DFT results

a monoclinic CaFeO2Cl(100) slab (C2/m) (14.1 Å film) was studied in HSE03 (remark: not the ground state), where its calculated bandgap energy equals 1.93 eV.